DFT results

* monoclinic HfO2, Ba incorporated on the Hf sublattice adjacent to an O vacancy (Ba_Hf–V_O), charge -1, spin 1/2, on the O site with 3 Hf at a mean 2.08 Å, about C1 symmetry, nucleus: Ba with 8 O at 2.38 to 3.37 Å, part of the defect, 3.54 Å from the atom with the most spin: PBEsol on HSE06 geometries (remark: the isotropic part lacks core polarization) isotropic ¹³⁷Ba hyperfine coupling a 438 MHz, anisotropic ¹³⁷Ba hyperfine parameter b (A∥ = a + 2b) 44.7 MHz
* BiSbTe3 (space group P2/m), Al substitutional on Bi, atomically ordered alloy: r²SCAN+rVV10 shortest Al–Te separation, defect charge 0 2.80 Å, off-center displacement of Al (charge state 0) 0.20 Å